| compound | symmetry | case | theory | result |
|---|---|---|---|---|
| rock-salt HfC | - | (001) face, film thickness 9.3 Å | GGA-PBE | mean nearest-neighbour distance 2.273 Å; film thickness measured between the outermost atomic centers 6.981 Å; minimum nearest-neighbour distance 2.228 Å |
| corundum-type In2O3 | R-3c | (0001) surface, 4.8 Å film | DFT-LDA | mean nearest-neighbour distance 2.006 Å; film thickness measured between the outermost atomic centers 3.101 Å; minimum nearest-neighbour distance 1.975 Å |
| W3Mo4 | C2/m, monoclinic | (110) face, film thickness 12.9 Å | GGA-PBEsol | mean nearest-neighbour distance 2.633 Å; film thickness measured between the outermost atomic centers 11.93 Å; minimum nearest-neighbour distance 2.508 Å |
| Ga3PAs2 | P3m1, trigonal | (11-20) face, film thickness 3.9 Å | GGA-PBEsol | mean nearest-neighbour distance 2.346 Å; film thickness measured between the outermost atomic centers 2.565 Å; minimum nearest-neighbour distance 2.287 Å |
| MoSTe | P63mc | sheet, 4 layers | PBE+D3(BJ) | mean nearest-neighbour distance 2.516 Å; thickness between the outermost atoms 22.65 Å; mean interlayer distance 6.420 Å |
| InAl2As3 | P3m1, trigonal | (11-20) face, film thickness 4.1 Å | GGA-PBEsol | mean nearest-neighbour distance 2.439 Å; film thickness measured between the outermost atomic centers 2.847 Å; minimum nearest-neighbour distance 2.401 Å |
| HfSnS4 | Imma | (110) surface, 5.1 Å film | GGA-PBEsol | mean nearest-neighbour distance 2.399 Å; film thickness measured between the outermost atomic centers 3.490 Å; minimum nearest-neighbour distance 2.367 Å |
| TiMo2 | Fmmm, orthorhombic | (010) face, film thickness 4.6 Å | GGA-PBE | mean nearest-neighbour distance 2.564 Å; film thickness measured between the outermost atomic centers 2.326 Å; minimum nearest-neighbour distance 2.504 Å |
| BN | P-6m2, hexagonal | 2D slab, 4L | rVV10 | mean nearest-neighbour distance 1.455 Å; thickness between the outermost atoms 9.981 Å; mean interlayer distance 3.326 Å |
| CoNiSi4 | R-3m, rhombohedral | (11-20) face, film thickness 5.7 Å | GGA-PBE | mean nearest-neighbour distance 2.319 Å; film thickness measured between the outermost atomic centers 3.878 Å; minimum nearest-neighbour distance 2.301 Å |
| Bi3SbTe6 | Cm, monoclinic | 2D slab, layer number N = 1 | PBE+D3(BJ) | mean nearest-neighbour distance 3.055 Å; thickness between the outermost atoms 7.557 Å; a-axis length 4.321 Å; b-axis length 7.494 Å |
| double perovskite LiBa2ReO6 | Fm-3m | (110) surface, 5.7 Å film | GGA-PBEsol | mean nearest-neighbour distance 2.011 Å; film thickness measured between the outermost atomic centers 5.217 Å; minimum nearest-neighbour distance 1.783 Å |